Simulation summary

wurtzite AlN (space group P63mc), Ir on Al's site, net spin 3 μB at charge -1 and 2 μB at charge -2 by HSE06 + one-dimensional multiphonon theory (remark: the carrier changes its orbital on the way; from an extrapolated curve; such values missed their lab check badly, and real capture can be far faster) => direct multiphonon capture cross-section at 300 K (electron capture at charge -1) 4.2e-17 cm², direct multiphonon capture cross-section at 150 K (electron capture at charge -1) 8.7e-18 cm², direct multiphonon capture cross-section at 450 K (electron capture at charge -1) 8.2e-17 cm², direct multiphonon capture coefficient at 300 K (electron capture at charge -1) 9e-10 cm³/s, activation energy of the capture cross-section near 300 K (electron capture at charge -1) 0.05 eV
ZnTe (space group F-43m) doped with 5.6×10²⁰ cm⁻³ N occupying 3.12% of the Te sublattice, periodic dopants (q = 0), undoped r2SCAN+rVV10 cell by r²SCAN (remark: not checked against measurements) => mean linear lattice strain if the cell were freed -0.843 %, linear lattice strain per dopant density -15.16 Å³, computed change in the band gap from the dopants' lattice strain alone 0.130 eV
B_Pd in a-Pd₈₀Si₂₀, average over sites by r²SCAN (remark: not checked against measurements; a learned potential made the glass; only 2 sites gave a value; sites were chosen for an easy hop of the host's atom) => barrier to hop into a neighbouring Pd vacancy 0.95 eV
amorphous In-Ga-Zn oxide (In:Ga:Zn = 2:1:3), O atom (bonded to 2 In and 1 Zn; 2.95 Å from the defect) at interstitial H (charge -1; as H on metal; nearest metals Zn at 1.7 Å, In at 1.8 Å, Zn at 2.7 Å, Zn at 2.8 Å and Zn at 3.0 Å) by r²SCAN (remark: such values missed their lab check; a learned potential made the glass; usually not the lowest form at this charge; includes a lasting rearrangement of the glass) => quadrupole coupling C_Q of ¹⁷O 4.26 MHz, field-gradient asymmetry η 0.60
rutile TiO2 (space group P42/mnm), Ni on Ti's site, charge +2, spin 1, about Cs symmetry, nucleus: O with 1 Ni at 1.87 Å and 2 Ti at 1.93 to 2.10 Å, 2.6 Å from the atom with the most spin by HSE (remark: a lower, rearranged state exists; the ground state is unsure) => isotropic ¹⁷O hyperfine coupling a -6.22 MHz, axial ¹⁷O hyperfine coupling b (A∥ = a + 2b) 2.99 MHz, quadrupole coupling eQVzz/h of ¹⁷O -7.87 MHz, field-gradient asymmetry η 0.35, net spin on the atom (in its Voronoi cell) 0.059 electrons, net s spin on the atom (in its PAW sphere) 0.002 electrons
a-In-Ga-O (cation ratio In:Ga = 1:2), O atom (bonded to 1 In and 2 Ga; 3.48 Å from the defect) (the lower in coupling of 2 such) at an O vacancy (charge 0; the missing O was bonded to 3 Ga; nearest metals Ga at 1.6 Å, Ga at 2.0 Å, Ga at 2.1 Å, In at 3.3 Å and Ga at 3.4 Å) by HSE06 on r2SCAN geometries (remark: such values missed their lab check; a learned potential made the glass; includes a lasting rearrangement of the glass; the sign means little, as η is near 1) => quadrupole coupling C_Q of ¹⁷O 4.64 MHz
amorphous InGaZnO_x (In/Ga/Zn molar ratio 3/2/1), O atom (bonded to 3 In and 1 Ga; 3.51 Å from the defect) at interstitial H (charge +1; as a hydroxyl; nearest metals Zn at 2.4 Å, Ga at 2.5 Å, Zn at 2.5 Å, In at 2.9 Å and In at 3.1 Å) by r²SCAN (remark: such values missed their lab check; a learned potential made the glass; the sign means little, as η is near 1) => quadrupole coupling C_Q of ¹⁷O 1.53 MHz, field-gradient asymmetry η 1
a-InGaZnO₄ at a low density of 5.53 g/cm³, O atom (neighbours Ga at 1.81 Å (which has 4 O), Ga at 1.86 Å (3 O), In at 2.14 Å (6 O); 3.06 Å from the defect) at an O vacancy (charge 0; the missing O was bonded to 1 Ga and 2 Zn; nearest metals Ga at 1.4 Å, Zn at 1.8 Å, Ga at 2.9 Å, Zn at 3.1 Å and Ga at 3.8 Å) by LAK with a full core hole on r2SCAN geometries (remark: such values missed their lab check; a learned potential made the glass) => shift of the onset of the O K-edge absorption (relative to the same atom without the defect) -0.24 eV, shift of the centroid of the O K-edge absorption (relative to the same atom without the defect) 0.03 eV
Mo (space group Im-3m), Ti-F pair (Ti on Mo's site and F off-centre on a vacant Mo site), 108-site supercell by RPBE on rescaled r2SCAN geometries (remark: the same calculation in r2SCAN missed its lab check on indium's pairs in Cu and Ag; may include binding to the vacancy beside F) => binding energy (of the most stable configuration found, positive if they attract) 0.369 eV
zinc-blende SiGe, iridium-for-silicon substitution (IrSi), an ordered alloy, charge 0, spin 1/2, about C3v symmetry, nucleus: Si with 4 Ge at 2.40 Å, 7.78 Å from the atom with the most spin, mean of 3 alike by HSE (remark: rough, as it's sensitive to the k-mesh; the isotropic part lacks core polarization) => isotropic ²⁹Si hyperfine coupling a -5.84 MHz, axial ²⁹Si hyperfine coupling b (A∥ = a + 2b) -1.26 MHz
4H-SiC(000-1), with one H on each top C atom, after replacing 1.0 H per nm² by I, reaction H(surface) + 1/2 I2(g) → I(surface) + 1/2 H2(g), 0.98 nm² cell by RPBE//r2SCAN+rVV10 (remark: r2SCAN+rVV10 missed its lab check on metals; on the hexagonally stacked one of this polytype's two terraces) => mean reaction energy (from zero up to this coverage) 0.64 eV
a shorted capacitor of polar (Pca21) Hf0.5Zr0.5O2 (001) between Ti-ended TiN(111) electrodes, 8 cation planes thick, ordered alloy, rock-salt TiN strained to fit the film, abrupt single-domain model, polarization counted from cubic fluorite, with 1/2 O removed and 1/2 F added for each outermost cation at its top interface, polarized away from the top interface by PBEsol with a finer k-mesh on r2SCAN+rVV10 geometries (remark: the same calculation in HSE06 missed its lab check; the film became distorted at an interface) => electron barrier (interface that the polarization points away from) 0.78 eV, electron barrier (interface that the polarization points toward) 0.33 eV, hole barrier (interface that the polarization points away from) 3.23 eV, hole barrier (interface that the polarization points toward) 3.68 eV